Task: estimate the r²SCAN+U result for spinel cobalt chromite in Fd-3m.
Answer: heat of formation -2.13 eV/atom
In the lab, it shows a formation enthalpy of -342.1 kcal/mol, or -2.119 eV/atom (298 K).

Task: estimate the r²SCAN0 result for AgBiF4 in P4/mmm.
Answer: heat of formation -2.15 eV/atom

Task: estimate the r²SCAN+U result for Sr16Cu7CoO28 in P1.
Answer: heat of formation -2.24 eV/atom

Task: estimate the r²SCAN+rVV10 result for RbBS2 in R-3c.
Answer: heat of formation -1.02 eV/atom

Q: What does r²SCAN+rVV10 give for BiScTe3 in P2_1/m?
A: The heat of formation is -0.83 eV/atom.

Q: What does r²SCAN+rVV10 give for Te4O9 in R-3?
A: The heat of formation is -1.10 eV/atom.

Task: estimate the r²SCAN+rVV10 result for HgSb2 in I4_122.
Answer: heat of formation 0.07 eV/atom

Task: estimate the r²SCAN result for Th3Ge2 in P4/mbm.
Answer: heat of formation -0.75 eV/atom

Task: estimate the r²SCANh result for BaSrTi2O6 (BST50) in P4/mmm.
Answer: heat of formation -3.45 eV/atom

Task: estimate the r²SCANh result for Cs4MnF6 in R-3c.
Answer: heat of formation -2.96 eV/atom

Q: What does GGA-PBEsol give for Ca2CrNbO6 in P2_1/c?
A: The heat of formation is -2.83 eV/atom.

Task: estimate the r²SCAN+rVV10 result for pyrite-type CdSe2 in Pa-3.
Answer: heat of formation -0.47 eV/atom